DFT results

formula & space group & case & functional & median MFP of heat-carrying phonons [nm] & median v_g of heat-carrying phonons [km/s] & median phonon scattering time for heat-carrying modes [ps] \\
\hline
Sr2GdRuO6 & P21/c & at 600 K & r²SCAN & 11 & 2.8 & 3.7 \\
Sr₂CaMgSe₄ & #10 & at a temperature of 300 K & r2SCAN+rVV10 & 21 & 2.2 & 9.2 \\
Rh₂Al₉ & #14 & at a temperature of 600 K & r²SCAN & 12 & 3.8 & 2.6 \\
praseodymium metaborate (PrB₃O₆) & #15 & at a temperature of 300 K & r²SCAN & 18 & 3.5 & 5.1 \\